Calculated properties

PBEsol run on diffusion of the pair of substitutional Cu and a vacancy on Si sites in bulk MnP-type NiSi (remark: not checked against measurements) finished: migration barrier = 1.14 eV
r2SCAN+rVV10 run on amorphous SiO2 with 1.4 free OH per nm², etch step (*O)3Si(OH) + HF(g) → (*O)2SiF(OH) + *OH (HF breaking the Si-O back bond, with a neighbouring group of the surface as the proton's relay), at the Si that starts bonded to O at 1.62, O at 1.64, O at 1.64 and O at 1.66 Å, whose 1.64 Å bond breaks, 1.45 nm² cell (remark: one patch of a glass that a learned potential made; one site of one small amorphous model; the surface is metastable, as it has a lower form) finished: zero-point correction to the adsorption energy before reaction = 0.1 eV